Computed values

compound, space group, functional, result
CsCoO2 (cesium cobalt oxide), Fdd2, HSE06 hybrid DFT, formation enthalpy -1.38 eV atom⁻¹
Bi2Sc2Hf3S12 (bismuth scandium hafnium sulfide), R3, r2SCAN+rVV10, magnetization M 0.00 μB/atom